According to r²SCAN molecular dynamics, one impact of a neutral 25 eV Cl atom on Si(100)-(2×1), with one Br on each dimer atom (incident along the normal, on a line that passes 0.93 Å from Br 2.1 Å above the top and 0.70 Å from Si at the top, slab at 0 K) (remark: one trajectory, not a mean) has a largest depth attained by Cl along the inward normal from the uppermost host atom (negative above it) of -0.64 Å, a minimum projectile–Br separation during the impact of 1.54 Å, a minimum projectile–Si separation during the impact of 1.95 Å, a maximum recoil energy of any Si target atom of 1.17 eV and a maximum recoil energy of any Br target atom of 10.20 eV.